crystal; symmetry; system; functional; remark; result
gaseous ZrCl4(CO); -; name: carbonyltetrachlorozirconium; ωB97X-D3(BJ); -; "shortest Zr-Cl distance (center to ligand) 2.318 Å; longest Zr-Cl distance (center to ligand) 2.336 Å; Zr-C distance 2.609 Å; smallest C-Zr-Cl angle 78 degrees; largest C-Zr-Cl angle 180 degrees; smallest Cl-Zr-Cl angle 102 degrees"
otherwise H-terminated Si(110); -; "reaction Si2H5* + H* → SiH2* + SiH4(g) (elimination from an adsorbed fragment; the group's SiH3 leaves with the other site's H, and its Si atom bonds to that site) at two bonded surface atoms (Si-Si2H5 and Si-H), lateral cell size 1.25 nm²"; transition-state theory on HSE06-D3(BJ)//r2SCAN+rVV10; "not checked against measurements; a lower path may exist"; "log10 of the rate constant of crossing the barrier in s⁻¹ (400 °C) -8.0; log10 of the rate constant of crossing the barrier in s⁻¹ (600 °C) -3.2; log10 of the rate constant of crossing the barrier in s⁻¹ (800 °C) -0.1; log10 of the rate constant of crossing the barrier in s⁻¹ (1000 °C) 1.9"
loss of one H atom from adsorbed CHNH to the Ru(10-15) surface, leaving HCN* and H*; -; -; harmonic transition-state theory on optB88-vdW//rev-vdW-DF2; the same calculation in rev-vdW-DF2 missed its lab check on barriers; "log10 of the forward rate constant in s⁻¹ (200 °C) 3.4; log10 of the forward rate constant in s⁻¹ (300 °C) 5.2; log10 of the forward rate constant in s⁻¹ (400 °C) 6.4; log10 of the backward rate constant in s⁻¹ (300 °C, per site at unit coverages) 0.5"
the reaction Mo(N(CH3)2)4* → Mo(CH3NCH2)(N(CH3)2)3* + H* on Mo(110) precovered with 4.6 H per nm²; -; 1.75 nm² cell; optB88-vdW//rev-vdW-DF2; the same calculation in rev-vdW-DF2 missed its lab check on clean surfaces' barriers; "activation barrier from the adsorbed reactant 0.42 eV; energy of the transition state relative to the gas-phase reactant -3.38 eV; energy of the transition state less that on the clean surface, both relative to the gas 0.15 eV"
zirconium diboride; P6/mmm; neutral zirconium-site vacancy; optB86b-vdW on r2SCAN geometries; "not checked against measurements; may not be converged with the cell's size"; formation energy (against bulk Zr) 5.39 eV
Al self-interstitial diffusion along the Σ5(310)[001] symmetric tilt grain boundary of CsCl-type NiAl; -; -; r2SCAN meta-GGA; "not checked against measurements; a path might leave an antisite behind; may depend on the cell's width; the defect's lowest form includes an antisite, and might come apart"; "migration barrier in the easiest direction minus the bulk's 0.82 eV; migration barrier in the easiest direction minus the bulk's, plus the segregation energy -3.71 eV"
methylated amorphous SiO2 (a model of SiOCH), with 2.8 Si-CH3 and 1.4 OH per nm²; -; "reaction O-H* + RuCpEt(CO)2 → O-RuEt(CO)2* + CpH (RuCpEt(CO)2 = dicarbonyl(cyclopentadienyl)(ethyl)ruthenium) at a full inhibitor layer of acetic acid (bound by AcOH + OH* → C2H3O2* + H2O; 0.7 per nm²), 1.45 nm² cell, gas at 10 Pa"; transition-state theory on HSE06-D3(BJ)//r2SCAN+rVV10; "not checked against measurements; one patch of a glass that a learned potential made; the slab may have a lower form; with estimated vibrations"; "log10 of the net rate per site in s⁻¹, ignoring competing reactions (150 °C) -19.1; log10 of the net rate per site in s⁻¹, ignoring competing reactions (250 °C) -14.8; log10 of the net rate per site in s⁻¹, ignoring competing reactions (350 °C) -11.9"
loss of one H atom from adsorbed CH₂NH to the Rh(111) surface, leaving CH₂N* and H*; -; -; optB88-vdW//rev-vdW-DF2; not checked against measurements; reaction energy (each species adsorbed separately) -0.14 eV